DFT results

| compound | symmetry | case | functional | remark | result |
|---|---|---|---|---|---|
| HZO | Pc, monoclinic | nitrogen substituting for oxygen (N$_{\mathrm{O}}$), O site, 2 Hf + 1 Zr neighbours at a mean 2.11 Å, net moment 1 μB at charge 0 and 0 μB at charge -1, metastable form at charge -1 | HSE06 + one-dimensional multiphonon theory | one charge is never the lowest (negative U); such values missed their lab check badly, and real capture can be far faster | electron trapping cross-section at room temperature, direct multiphonon mechanism, trap charge 0 before capture 1.3e-24 cm²; electron trapping cross-section at 450 K, direct multiphonon mechanism, trap charge 0 before capture 4e-23 cm²; C$_n$ (300 K, direct multiphonon capture, defect charge q = 0 before capture) 1.1e-17 cm³/s |
| amorphous Si$_3$N$_4$ bearing fluorine and NH in a rearranged geometry | - | one impact of a neutral 5 eV O atom, θ = 0°, impact point 0.1 Å from the uppermost Si atom, impact parameter 0.69 Å to an F at +0.6 Å and 0.10 Å to an Si at −0.8 Å relative to the top, T$_s$ = 0 K | r2SCAN | not checked against measurements; one trajectory, not a mean; a learned potential made the glass | ΔE$_{final}$ of the relaxed O-holding slab and everything that left it, at rest, relative to the untouched slab plus free O -2.79 eV |